{"formula": "cotunnite-type O₂Zr", "experimental value": "O2Zr (phase not stated): band gap = 5.7 eV (approximate)", "xc": "hybrid DFT (HSE06)", "calculated band-gap energy [eV]": 4.46}